{"compound": "Cs2PdF6", "space_group": "Fm-3m", "system": "(110) surface, 6.3 Å film", "method": "GGA-PBEsol", "surface energy γ [J/m2]": 0.14}
{"compound": "rhombohedral GeSb2SeTe3", "space_group": "R3m, #160", "system": "two-dimensional (2D) nanosheet, 1 ML", "method": "PET-OMat-S (machine-learned potential)", "remark": "doubtful: it includes the strain energy of another functional's geometry", "heat of formation [eV per atom]": -0.15}
{"compound": "orthorhombic zirconium ruthenium phosphide", "method": "r²SCAN", "mean density of states in a window of roughly ±0.4 eV centred on EF [states/eV per atom]": 0.510}
{"compound": "orthorhombic Mn2FeSn", "space_group": "Ama2, #40", "system": "(100) surface plane, film 8.6 angstroms in thickness", "method": "LDA", "remark": "doubtful: it includes the strain energy of another functional's geometry", "surface energy γ [J/m2]": 1.89}